Calculated properties

Calculations on the (110) surface of WPt4 (I4/m) (13.2 Å film) with MGGAC yield a density of states within about 0.2 eV of the Fermi level of 0.727 states/eV per atom.

Calculations on the (110) surface of Ca2PtPd (Fm-3m) (4.9 Å film) with r²SCAN yield a density of states within about 0.2 eV of the Fermi level of 0.367 states/eV per atom.